First-principles data

| compound | symmetry | system | method | remark | result |
|---|---|---|---|---|---|
| TaWSiGe | Pmm2 | 1 + 1 superlattice | r²SCAN | - | density of states within about 0.4 eV of the Fermi level 0.439 states/eV per atom |
| Zr3Nb3Hg2 | R32 | 1 + 1 superlattice | LDA | - | volume 18.9 Å³/atom |
| LiLaCdSbAs | Pmmm | 2 + 2 superlattice | r²SCAN | - | density of states within about 0.4 eV of the Fermi level 0.325 states/eV per atom |
| BaSrMn2O6 | P-3m1 | 2 + 2 superlattice | LDA | not the ground state | magnetic moment 0.59 μB/atom |
| Sb2Te3 (diantimony tritelluride) | - | 2D form, two layers, turned 180°, Te over Sb | r²SCAN | doubtful | ionization potential 4.73 eV |
| zinc-blende aluminium nitride | - | - | PBE | - | electron effective mass 0.38 m_e |
| Fe3Ni | P4/mmm | - | PET-OMat-S (machine-learned potential) | - | formation energy 0.03 eV/atom |
| ordered Zn0.5Cd0.5O | P-4m2 | - | PBEsol | - | volume 13.9 Å³/atom |
| BaPbHfSnO6 | P4/mmm | 2 + 2 superlattice | r²SCAN | - | electron effective mass 0.44 m_e |
| Bi2Te2S | - | 2D form, two layers, turned 180°, Te over Te | r²SCAN+rVV10 | - | ionization potential 5.54 eV |
| MoSiC2 | P63mc | - | PBEsol | - | volume 11.5 Å³/atom |
| GeSb2Te4 (GST-124) | - | 2D form | r²SCAN | doubtful | electron affinity 4.14 eV |
| MoTe2 | - | sheet, two layers, parallel, Te over a hollow | rev-vdW-DF2 | - | lattice constant a 3.549 Å; mean distance to the nearest neighbour 2.737 Å; height between the outermost atoms 10.71 Å; spacing of the two layers' centres 7.083 Å |
| BaAl2PbSi | P3m1 | - | MACE-MPA-0 (machine-learned potential) | - | volume 27.7 Å³/atom |
| Cd3HgSe2Te2 | P3m1 | - | LDA | doubtful | elastic constant C44 12.19 GPa; Poisson's ratio (Hill average) 0.380; longitudinal speed of sound in a polycrystal 3.219 km/s; transverse speed of sound in a polycrystal 1.417 km/s; elastic Debye temperature 152.2 K |
| Cs2SnBr3Cl3 | R-3m | 2 + 2 superlattice | PET-MAD-S 1.6 (machine-learned potential) | - | volume 34.4 Å³/atom |